r2SCAN with spin–orbit coupling gives negative charge carriers (e⁻) in AuAlTe2 (Ibam, orthorhombic) a max. power factor/τ (Seebeck magnitude ≥ 100 μV/K, T = 900 K) of 10 ×10¹⁰ W/(m K² s).
HSE06 with spin–orbit coupling gives electrons in Cd2Sn2SbP3 (C2) a peak τ-scaled power factor σS²/τ at 300 K of 1.0 ×10¹⁰ W/(m K² s), a peak τ-scaled power factor σS²/τ at 600 K of 4.1 ×10¹⁰ W/(m K² s) and a peak τ-scaled power factor σS²/τ at 900 K of 12 ×10¹⁰ W/(m K² s).